First-principles data

r²SCAN run on dangling bond of O3≡Si• type near the SiO2/Si0.75Ge0.25(001) interface (Si0.75Ge0.25 strained to Si), 3.6 Å into the amorphous SiO2 from interface 2, total charge 0, reaction: Si-H + H2O → Si-OH + H2 (remark: one path at one site in one model; the products have a lower arrangement; only H's modes are counted; not checked against measurements) finished: ZPE correction to Ea,fwd with ordinary hydrogen (protium) = -0.149 eV, ZPE correction to the forward barrier (D) = -0.105 eV, zero-point contribution to the barrier of the back reaction with hydrogen = 0.018 eV, change in reverse barrier height due to zero-point energy, D case = 0.013 eV, ZPE(final state) − ZPE(initial state), H isotope = -0.167 eV, ΔE_ZPE (reaction, D) = -0.118 eV
r²SCAN run on threefold-coordinated Si atom bonded to two Si and one O, close to the Al2O3/Si(001) interface, 0.6 Å into the Si from interface 1, the upper (001) face of Si against Al2O3, total charge 0, reaction: Si-H + HF → Si-F + H2 (remark: one path at one site in one model; only H's modes are counted; not checked against measurements) finished: ZPE correction to Ea,fwd with ordinary hydrogen (protium) = -0.095 eV, ZPE correction to the forward barrier (D) = -0.067 eV, zero-point contribution to the barrier of the back reaction with hydrogen = -0.015 eV, change in reverse barrier height due to zero-point energy, D case = -0.011 eV, ZPE(final state) − ZPE(initial state), H isotope = -0.080 eV, ΔE_ZPE (reaction, D) = -0.057 eV
r²SCAN run on Si dangling bond (three O back bonds) near the SiO2/Si(001) interface (model 3), 3.6 Å into the amorphous SiO2 from interface 2, total charge 0, reaction: Si• + H2 → Si-H + H (remark: one path at one site in one model; only H's modes are counted; the same calculation in HSE06 missed its lab check) finished: ZPE correction to Ea,fwd with ordinary hydrogen (protium) = -0.118 eV, ZPE correction to the forward barrier (D) = -0.083 eV, zero-point contribution to the barrier of the back reaction with hydrogen = -0.062 eV, change in reverse barrier height due to zero-point energy, D case = -0.044 eV, ZPE(final state) − ZPE(initial state), H isotope = -0.057 eV, ΔE_ZPE (reaction, D) = -0.040 eV
r²SCAN run on regular O site near the interface between amorphous InGa3Zn2O8 and amorphous Al2O3 on top of it, 1.9 Å into the amorphous Al2O3 from interface 1, total charge +1, reaction: O-H → H on another O, sought towards the channel's middle (remark: one path at one site in one model; may include a change elsewhere in the stack; only H's modes are counted; not checked against measurements) finished: ZPE correction to Ea,fwd with ordinary hydrogen (protium) = -0.121 eV, ZPE correction to the forward barrier (D) = -0.085 eV, zero-point contribution to the barrier of the back reaction with hydrogen = -0.111 eV, change in reverse barrier height due to zero-point energy, D case = -0.079 eV, ZPE(final state) − ZPE(initial state), H isotope = -0.009 eV, ΔE_ZPE (reaction, D) = -0.007 eV
r²SCAN run on vacant O site near the boundary between a nitrided SiO2 film and the polar faces of the 4H polytype of SiC, 0.4 Å into the amorphous SiO2 from interface 1, the Si face, (0001), of 4H-SiC against nitrided SiO2, total charge 0, reaction: Si-Si + H2 → Si-H + H-Si (remark: one path at one site in one model; may include a change elsewhere in the stack; only H's modes are counted; not checked against measurements) finished: ZPE correction to Ea,fwd with ordinary hydrogen (protium) = 0.039 eV, ZPE correction to the forward barrier (D) = 0.027 eV, zero-point contribution to the barrier of the back reaction with hydrogen = -0.103 eV, change in reverse barrier height due to zero-point energy, D case = -0.073 eV, ZPE(final state) − ZPE(initial state), H isotope = 0.141 eV, ΔE_ZPE (reaction, D) = 0.100 eV
r²SCAN run on regular Ga-O bond near the a-HfO2/a-InGa3Zn2O8 interface, 1.6 Å into the amorphous InGa3Zn2O8 from interface 2, total charge 0, reaction: among the atoms of Ga-O + H2, a step that breaks Ga-O, In-O, In-O, Hf-O, Hf-H and H-H and forms In-H, O-Hf and O-H (remark: one path at one site in one model; a more direct path may be much lower; the reactants have a lower arrangement; the products have a lower arrangement; only H's modes are counted; not checked against measurements) finished: ZPE correction to Ea,fwd with ordinary hydrogen (protium) = -0.057 eV, ZPE correction to the forward barrier (D) = -0.040 eV, zero-point contribution to the barrier of the back reaction with hydrogen = -0.078 eV, change in reverse barrier height due to zero-point energy, D case = -0.055 eV, ZPE(final state) − ZPE(initial state), H isotope = 0.021 eV, ΔE_ZPE (reaction, D) = 0.015 eV